First-principles data

[PBEsol] copper gold aluminum sulfide CuAuAl2S4 (I-4) (remark: doubtful: the cell and its end members may not have kept one structure): energy of mixing from CuAlS2 and AuAlS2 in the I-42d structure = 1.599 meV/atom